1. Sr2TiN2Br2 (I4/mmm), at 10 GPa: PBE theoretical E_g 0.21 eV
2. NbLiO2 (#194), ε_biax = -1% in the (11-20) plane: HSE06@PBE theoretical E_g 2.33 eV